At the rev-vdW-DF2 level, the transition state for diffusion of P into the Si-terminated Mo3Si(110) surface (1.5 P atoms/nm², between its most stable site on the surface and that up to 2.15 Å deep) (remark: the saddle leads to a state with a displaced host atom) shows a lower transverse-mode frequency of phosphorus in the rigid-lattice approximation of 253 cm⁻¹ and a P local vibrational mode (LVM) frequency, higher of two normal to the migration path, host frozen of 404 cm⁻¹. According to rev-vdW-DF2, surface-bound atomic phosphorus on rhodium (111) (P at its most stable site, 1.8 atoms/nm²) has a smallest of the three phosphorus vibration frequencies in the rigid-lattice approximation of 233 cm⁻¹, a ν_mid(P) (middle of 3 modes, fixed host) of 234 cm⁻¹ and a highest of three vibrational eigenfrequencies with only the P atom free to move of 355 cm⁻¹. According to rev-vdW-DF2, atomic P on the Al/Ni-terminated NiAl(110) surface (1.4 P atoms/nm², most stable site) has a smallest of the three phosphorus vibration frequencies in the rigid-lattice approximation of 204 cm⁻¹, a ν_mid(P) (middle of 3 modes, fixed host) of 250 cm⁻¹ and a highest of three vibrational eigenfrequencies with only the P atom free to move of 272 cm⁻¹.